Computed values

transition-state theory on r2SCAN+rVV10 predicts that an isolated Cu adatom at an Ta-alloyed A-type step edge on Cu(111) (Ta in alternate edge sites) (remark: this method missed its lab check on barriers; the added element's arrangement is assumed; the prefactor is assumed, and may be tenfold off) has an interlayer mass-transport rate per path, exchange mechanism, downward, at 25 °C of 7e+10 s⁻¹.
transition-state theory on RPBE with PBEsol's prefactor gives a single Rh adatom at a B step (with a triangular microfacet) of Rh(111) (remark: the same calculation in r2SCAN+rVV10 missed its lab check on barriers; the prefactor is assumed, and may be tenfold off) an interlayer mass-transport rate per path, exchange mechanism, downward, at 25 °C of 1.6e+07 s⁻¹, an interlayer mass-transport rate per path, exchange mechanism, downward, at 100 °C of 1.7e+08 s⁻¹, an interlayer mass-transport rate per path, exchange mechanism, downward, at 250 °C of 2.6e+09 s⁻¹ and an interlayer mass-transport rate per path, exchange mechanism, downward, at 400 °C of 1.1e+10 s⁻¹.
transition-state theory on r2SCAN+rVV10 predicts that a lone Ru adatom at a square-microfaceted A step on Ir(111) (remark: this method missed its lab check on barriers; functionals disagree on its spin; the prefactor is assumed, and may be tenfold off) has an interlayer mass-transport rate per path, exchange mechanism, downward, at 25 °C of 780 s⁻¹, an interlayer mass-transport rate per path, exchange mechanism, downward, at 100 °C of 63000 s⁻¹, an interlayer mass-transport rate per path, exchange mechanism, downward, at 250 °C of 9.4e+06 s⁻¹ and an interlayer mass-transport rate per path, exchange mechanism, downward, at 400 °C of 1.5e+08 s⁻¹.